Crystal & System & Functional & Remark & XPS chemical shift ΔE_b of the Zn 2p level relative to its mean in the defect-free film [eV] \\
\hline
non-crystalline InGaZnO4 & Zn atom (neighbours O at 1.92, 2.03 and 2.18 Å; H at 1.67 Å; nearest metal Zn at 3.07 Å; 1.67 Å from the defect) at interstitial H (charge -1; as H on metal; nearest metals Zn at 1.7 Å, Zn at 1.7 Å, In at 2.6 Å, Ga at 3.3 Å and Zn at 3.3 Å) & r2SCAN ΔSCF & not checked against measurements; a learned potential made the glass; usually not the lowest form at this charge; without the cell's charged background, about 0.2 eV higher per unit of positive charge & 0.08 \\